Calculated properties

According to DFT (r2SCAN), Sn2Ga (space group C2/m) has an ε2^inter(0.5 eV) of 104, an ε2^inter(0.75 eV) of 67, an ε2^inter(1 eV) of 53, an ε2^inter(1.25 eV) of 44, an ε2^inter(1.5 eV) of 37 and an ε2^inter(2 eV) of 30.
According to DFT (r2SCAN), RuLaAsO (space group P4/nmm) has an ε2^inter(3 eV) of 10 and an ε2^inter(5 eV) of 5.5.
According to DFT (r2SCAN), Rh3Ti2Zr (space group P4/mmm) has an ε2^inter(0.5 eV) of 67, an ε2^inter(0.75 eV) of 58, an ε2^inter(1 eV) of 39, an ε2^inter(1.25 eV) of 36, an ε2^inter(1.5 eV) of 30 and an ε2^inter(2 eV) of 19.
At the DFT (r2SCAN) level, ScPd2Zn3 (space group P6/mmm) shows an ε2^inter(0.5 eV) of 53, an ε2^inter(0.75 eV) of 30, an ε2^inter(1 eV) of 24, an ε2^inter(1.25 eV) of 20, an ε2^inter(1.5 eV) of 11 and an ε2^inter(2 eV) of 9.4.
At the DFT (r2SCAN) level, Al5Ni2Ca (space group Immm) shows an ε2^inter(0.5 eV) of 57, an ε2^inter(0.75 eV) of 44, an ε2^inter(1 eV) of 37, an ε2^inter(1.25 eV) of 24, an ε2^inter(1.5 eV) of 16 and an ε2^inter(2 eV) of 18.
According to DFT (r2SCAN), InAg5Sc6 (space group Cmmm) has an ε2^inter(3 eV) of 8.0 and an ε2^inter(5 eV) of 7.8.
At the DFT (r2SCAN) level, La3Rh2C2N3 (space group I4/mmm) shows an ε2^inter(3 eV) of 11 and an ε2^inter(5 eV) of 7.4.
At the DFT (r2SCAN) level, V2CaAs2 (space group I4/mmm) shows an ε2^inter(3 eV) of 9.9 and an ε2^inter(5 eV) of 11.
According to DFT (r2SCAN), Zn2Ag2Ca (space group I4/mmm) has an ε2^inter(0.5 eV) of 137, an ε2^inter(0.75 eV) of 58, an ε2^inter(1 eV) of 28, an ε2^inter(1.25 eV) of 26, an ε2^inter(1.5 eV) of 17 and an ε2^inter(2 eV) of 6.6.
According to DFT (r2SCAN), RhVNb6 (space group Pm-3) has an ε2^inter(3 eV) of 17 and an ε2^inter(5 eV) of 13.
According to DFT (r2SCAN), Zr2ScY (space group Amm2) has an ε2^inter(3 eV) of 13 and an ε2^inter(5 eV) of 4.9.
At the DFT (r2SCAN) level, YPdPt2 (space group P4/mmm) shows an ε2^inter(3 eV) of 22 and an ε2^inter(5 eV) of 9.8.